Computed values

HSE06 predicts that a neutral Ge interstitial in FeNi2GeO6 (R3) (40-atom cell) has a net spin moment of the cell of 36 μB and a largest spin moment on one atom of 4.115 μB.
BLYP+D3(BJ) predicts that gold incorporated on the tin sublattice in Ruddlesden-Popper Ba2SnO4 (I4/mmm) (1 in 5) has a net spin moment of the cell of 1 μB and a largest spin moment on one atom of 0.352 μB.
AM05+SOC gives tin incorporated on the aluminum sublattice in AuCu3-type UAl3 (1 in 24) (remark: not the ground state; doubtful) a net spin moment of the cell of 14.01 μB.
LDA predicts that bismuth incorporated on the selenium sublattice in KAgCdSe2 (P-1) (1 in 12) has a net spin moment of the cell of 1 μB and a largest spin moment on one atom of 0.430 μB.